Calculated properties

crystal & space group & case & measured & functional & index of refraction n at a wavelength of 589 nm accounting for electron-hole attraction \\
\hline
orthorhombic zirconium germanate (ZrGeO$_{4}$) & Cmmm & - & - & HSE06+BSE & 2.144 \\
trigonal AlCNSi & P3m1 & biaxially strained by -2.4% in the (0001) plane & - & HSE06+BSE & 2.488 \\
tetragonal BZO (BaZrO$_{3}$) & I4/mcm & - & - & G0W0+BSE & 2.225 \\
hexagonal BaCCdF$_{2}$O$_{3}$ & P6$_{3}$/m & - & - & HSE06+BSE & 1.782 \\
orthorhombic GaLiSSe & I2$_{1}$2$_{1}$2$_{1}$ & biaxially strained by -2% in the (010) plane & - & HSE06+BSE & 2.573 \\
zinc-blende magnesium selenide & - & biaxially strained by -1.5% in the (001) plane & unstrained MgSe (rock salt, Fm-3m): refractive index = 2.44 (at 589 nm) & HSE06+BSE & 2.448 \\
BeGaAlSe4 & I-4 & -1.6% biaxial strain in the (001) plane & - & HSE06+BSE & 2.777 \\
tetragonal phosphonium bromide (PH$_{4}$Br) & P4/nmm & applied [100]–[001] shear of +3% & - & HSE06+BSE & 2.203 \\